Calculations on Hf4TiS6Se4 in P3m1 (uniaxially strained by +1% along [1-100], zero transverse strain) with r2SCAN+D3(BJ) yield a lowest optical phonon at the zone centre (negative if imaginary) of 12.62 cm⁻¹.

With r2SCAN, we obtain for In4BAs5 in I-4 a lowest optical phonon at the zone centre (negative if imaginary) of 68.81 cm⁻¹.

Calculations on In2AsSb in Pmn21 with r2SCAN yield a lowest optical phonon at the zone centre (negative if imaginary) of 40.31 cm⁻¹, a mean lattice thermal conductivity at 300 K of 11.41 W/(m K) and a mean lattice thermal conductivity at 300 K with a single isotope of each element of 11.44 W/(m K).

With CHGNet 0.3.0 (machine-learned potential), we obtain for Cd3S2Se in Immm (at a pressure of 0.5 GPa) a lowest optical phonon at the zone centre (negative if imaginary) of -73.30 cm⁻¹.

With MACE-MPA-0+D3(BJ) (machine-learned potential), we obtain for MgIn2SiO6 in R3 a lowest optical phonon at the zone centre (negative if imaginary) of 135.5 cm⁻¹.

Calculations on delta′-Ti2N in I41/amd (+2% biaxial strain in the (001) plane, other dimensions held) with HSE06 yield a lowest optical phonon at the zone centre (negative if imaginary) of 220.1 cm⁻¹.

With PBEsol, we obtain for Zn4SiGeO8 in F-43m a lowest optical phonon at the zone centre (negative if imaginary) of 93.55 cm⁻¹, a mean electronic relative permittivity of 4.320, a long-wavelength refractive index (mean over directions) of 2.078 and a birefringence (extraordinary less ordinary index) of 0.000.

With r2SCAN, we obtain for Al3BPAsSb2 in Amm2 (remark: doubtful) a lowest optical phonon at the zone centre (negative if imaginary) of -126.1 cm⁻¹.

Calculations on lanthanum gold silicide (LaAuSi2) in R-3m with PET-OMAD-S (machine-learned potential) (remark: doubtful: it relaxed to a cell whose proportions differ from the given one's by over 8%) yield a lowest optical phonon at the zone centre (negative if imaginary) of 84.43 cm⁻¹.

Calculations on WMo2S2Se4 in Cm (+1.2% uniaxial deformation along [010]) with r2SCAN+D3(BJ) yield a lowest optical phonon at the zone centre (negative if imaginary) of 96.07 cm⁻¹.

Calculations on In4P2AsSb in P-4m2 with PET-OMat-S (machine-learned potential) yield a lowest optical phonon at the zone centre (negative if imaginary) of 40.88 cm⁻¹, a mean lattice thermal conductivity at 300 K of 10.90 W/(m K), a lattice thermal conductivity across the c axis at 300 K of 12.08 W/(m K), a lattice thermal conductivity along the c axis at 300 K of 8.527 W/(m K) and a mean lattice thermal conductivity at 300 K with a single isotope of each element of 10.93 W/(m K).

Calculations on 2H-molybdenum(IV) telluride (uniaxially strained by -1.5% along [1-100], zero transverse strain) with rVV10 yield a lowest optical phonon at the zone centre (negative if imaginary) of 23.51 cm⁻¹.

With MACE-MPA-0 (machine-learned potential), we obtain for In2Al5Sb4As3 in R3m a lowest optical phonon at the zone centre (negative if imaginary) of 25.75 cm⁻¹.

Calculations on HfZr3Hg2 intermetallic in P4mm with HISS yield a lowest optical phonon at the zone centre (negative if imaginary) of 67.23 cm⁻¹.

With PBEsol, we obtain for HgSbOSe in C2 a lowest optical phonon at the zone centre (negative if imaginary) of 24.96 cm⁻¹.

With HSE06, we obtain for InGa2AlSb2As2 in Cm (-1% uniaxial strain along [001]) a lowest optical phonon at the zone centre (negative if imaginary) of 50.14 cm⁻¹.

With PBEsol, we obtain for SrInGeH in P3m1 a lowest optical phonon at the zone centre (negative if imaginary) of 104.7 cm⁻¹.

Calculations on magnesium hafnium oxide (Mg2HfO4) in C2/m (-2.25% equibiaxial strain in (100)) with r2SCAN yield a lowest optical phonon at the zone centre (negative if imaginary) of 148.7 cm⁻¹, a mean electronic relative permittivity of 3.203 and a long-wavelength refractive index (mean over directions) of 1.790.

Calculations on tin silicide (SnSi3) in P3m1 with PBEsol yield a lowest optical phonon at the zone centre (negative if imaginary) of 65.36 cm⁻¹, a mean lattice thermal conductivity at 300 K of 42.71 W/(m K), a lattice thermal conductivity across the c axis at 300 K of 50.26 W/(m K), a lattice thermal conductivity along the c axis at 300 K of 27.61 W/(m K) and a mean lattice thermal conductivity at 300 K with a single isotope of each element of 47.84 W/(m K).

Calculations on Cs2SbO3F in I4mm with PBEsol+D3 yield a lowest optical phonon at the zone centre (negative if imaginary) of 73.08 cm⁻¹.

Calculations on rubidium tin hydride (RbSnH2) in C2 (in the RbGeH2 lattice) with r2SCAN yield a lowest optical phonon at the zone centre (negative if imaginary) of 48.74 cm⁻¹, a mean electronic relative permittivity of 3.930 and a long-wavelength refractive index (mean over directions) of 1.982.

With r2SCAN, we obtain for rutile-type zirconium(IV) oxide (+3% equibiaxial strain in (001)) a lowest optical phonon at the zone centre (negative if imaginary) of 123.4 cm⁻¹, a mean lattice thermal conductivity at 300 K of 11.95 W/(m K), a lattice thermal conductivity across the c axis at 300 K of 9.276 W/(m K), a lattice thermal conductivity along the c axis at 300 K of 17.29 W/(m K) and a mean lattice thermal conductivity at 300 K with a single isotope of each element of 12.07 W/(m K). As measured, unstrained ZrO2 (phase not stated) has a thermal conductivity of 2 W/(m K) (ceramic, stabilised), a thermal conductivity of 2 W/(m K) (typical value) and a thermal conductivity of 0.0195 W/(cm K) (ceramic, 298 K).

With PBEsol, we obtain for ScMnAsO in P4/nmm a lowest optical phonon at the zone centre (negative if imaginary) of 79.37 cm⁻¹.

Calculations on FeB-type hafnium monosilicide (+3.38% shear, axes [010] and [100]) with r2SCAN yield a lowest optical phonon at the zone centre (negative if imaginary) of 107.4 cm⁻¹.

With SevenNet-0 (machine-learned potential), we obtain for potassium tin oxide (KSnO3) in P4mm a lowest optical phonon at the zone centre (negative if imaginary) of 83.48 cm⁻¹.

Calculations on yttrium palladium magnesium germanide (YPdMgGe2) in I-4m2 with r2SCAN yield a lowest optical phonon at the zone centre (negative if imaginary) of 88.82 cm⁻¹.

With PBEsol, we obtain for MgGeBi2 in I-42d a lowest optical phonon at the zone centre (negative if imaginary) of 12.60 cm⁻¹.

Calculations on silver bismuth selenide (Ag3BiSe4) in I-42m with vdW-DF-cx yield a lowest optical phonon at the zone centre (negative if imaginary) of 17.97 cm⁻¹.

Calculations on NaPtPS4 in I4/mcm (at a pressure of 1 GPa) with r2SCAN yield a lowest optical phonon at the zone centre (negative if imaginary) of 59.82 cm⁻¹, a mean electronic relative permittivity of 5.210 and a long-wavelength refractive index (mean over directions) of 2.283.

Calculations on ScRh3B2 in P6/mmm (+4.5% shear strain between [0001] and [1-100]) with r2SCAN yield a lowest optical phonon at the zone centre (negative if imaginary) of -28.58 cm⁻¹.

With LDA, we obtain for NbW intermetallic in Fd-3m a lowest optical phonon at the zone centre (negative if imaginary) of 172.2 cm⁻¹.

Calculations on Sc2AlN3 in C2/m with r2SCAN yield a lowest optical phonon at the zone centre (negative if imaginary) of 89.19 cm⁻¹.